Computed values

Task: estimate the PET-OMAD-S (machine-learned potential) result for MgBeGe2As4 [I-4].
Answer: mean atomic volume 22.1 Å^3/atom